Simulation summary

Q: What does RPBE give for a (10-11) slab of Mo3Te4 [R-3] (slab: large) (remark: relaxed again to a volume 8% larger than its try's)?
A: The adsorption energy of H by RPBE is 0.17 eV.

Task: estimate the RPBE result for a (131) slab of Mn5Ir [Cmmm].
Answer: adsorption energy of H by RPBE -0.51 eV, adsorption energy of CO by RPBE -1.475 eV and adsorption energy of H less that of CO by RPBE 0.96 eV

Task: estimate the RPBE result for the (001) surface of Li9BaPd3 [C2/m].
Answer: adsorption energy of H by RPBE -0.46 eV

Q: What does RPBE give for a (0001) slab of mitrofanovite Pt3Te4?
A: The adsorption energy of H by RPBE is 0.52 eV, the adsorption energy of S by RPBE is 0.90 eV and the adsorption energy of H less that of S by RPBE is -0.38 eV.

Task: estimate the RPBE result for the (110) surface of Zr5Te4 [I4/m].
Answer: adsorption energy of H by RPBE -0.52 eV, adsorption energy of N by RPBE -2.19 eV and adsorption energy of H less that of N by RPBE 1.67 eV

Q: What does RPBE give for a (10-10) slab of Sc2Ni3Ru [P63/mmc]?
A: The adsorption energy of H by RPBE is -0.79 eV.

Q: What does RPBE give for a (20-1) slab of WGeAs [C2/m]?
A: The adsorption energy of H by RPBE is -0.25 eV.

Task: estimate the RPBE result for a (010) slab of nickel monophosphide [Pbca].
Answer: adsorption energy of H by RPBE -0.12 eV, adsorption energy of S by RPBE 0.05 eV and adsorption energy of H less that of S by RPBE -0.17 eV

Q: What does RPBE give for a (110) slab of Pd3Te2 [Cmcm]?
A: The adsorption energy of H by RPBE is 0.02 eV, the adsorption energy of CO by RPBE is -0.539 eV and the adsorption energy of H less that of CO by RPBE is 0.56 eV.

Task: estimate the RPBE result for a (11-20) slab of Ti4SnSb [P-6m2].
Answer: adsorption energy of H by RPBE -1.03 eV, adsorption energy of OH by RPBE -1.94 eV and adsorption energy of H less that of OH by RPBE 0.90 eV

Q: What does RPBE give for a (001) slab of MnFe4SiB2 [I4/mcm]?
A: The adsorption energy of H by RPBE is -0.39 eV, the adsorption energy of S by RPBE is -2.24 eV and the adsorption energy of H less that of S by RPBE is 1.85 eV.

Q: What does RPBE give for a (0001) slab of Ti10Ga3Sb3 [P-62m]?
A: The adsorption energy of H by RPBE is -1.21 eV, the adsorption energy of N by RPBE is -2.73 eV and the adsorption energy of H less that of N by RPBE is 1.524 eV.